## TaCl5 on the 2×1 reconstructed Si(100) surface terminated by one H per dimer atom, 0.85 intact molecules per nm²
r2SCAN+rVV10 results
shortest bond length between an Ta atom of the adsorbate and an H atom of the surface: 2.02 Å
largest Ta-Cl bond length change upon adsorption: 0.061 Å

## TaF5/H(1 ML, fcc)/Ru(0001), 0.99 intact molecules per nm²
r2SCAN+rVV10 results
shortest bond length between an Ta atom of the adsorbate and an H atom of the surface: 2.68 Å
largest Ta-F bond length change upon adsorption: 0.030 Å

## TaCl5 on 2×1-reconstructed Si0.5Ge0.5(100) with both atoms of each dimer capped by one H, 0.82 intact molecules per nm²
r2SCAN+rVV10 results
remark: one random arrangement of the alloy
shortest bond length between an Ta atom of the adsorbate and an H atom of the surface: 1.99 Å
largest Ta-Cl bond length change upon adsorption: 0.062 Å